Calculated properties

[r²SCAN+rVV10] Ba3 Cl1 In1 S4 [I4/mcm]: band centre from the valence band top (filled shells, S 3p) = -1.21 eV, electrons per atom (filled shells, Cl 3p) = 5.8, band centre from the valence band top (filled shells, Cl 3p) = -2.96 eV
[r²SCAN+U+rVV10] TlMnFeCl6 [P312]: band centre from the valence band top (filled shells, Fe 3d) = -6.68 eV, electrons per atom (filled shells, Cl 3p) = 5.5, band centre from the valence band top (filled shells, Cl 3p) = -2.61 eV
[r²SCAN+rVV10] TlBa2InI6 [R3]: band centre from the valence band top (filled shells, In 5s) = -2.60 eV, electrons per atom (filled shells, In 5p) = 1.0, electrons per atom (filled shells, I 5p) = 5.6, band centre from the valence band top (filled shells, I 5p) = -1.93 eV
[r²SCAN+rVV10] Cs2ZrI4Cl2 [C2/m]: band centre from the valence band top (filled shells, Cl 3p) = -2.52 eV
[r²SCAN+rVV10] Pu1 S6 Tl3 Y2 [C2/m]: band centre from the valence band top (filled shells, Pu 5f) = -0.57 eV, electrons per atom (filled shells, S 3p) = 4.7, band centre from the valence band top (filled shells, S 3p) = -2.86 eV
[r2SCAN] Cu2 Mg1 S1 Se3 Si1 [Cm]: band centre from the valence band top (filled shells, S 3p) = -4.33 eV
[r²SCAN+rVV10] Sn4 Sr1 Te5 [Immm]: band centre from the valence band top (filled shells, Te 5p) = -2.79 eV
[r²SCAN+rVV10] As3 Cs5 Ge1 [Pnma]: band centre from the valence band top (filled shells, As 4s) = -9.39 eV, electrons per atom (filled shells, As 4p) = 4.3, band centre from the valence band top (filled shells, As 4p) = -1.14 eV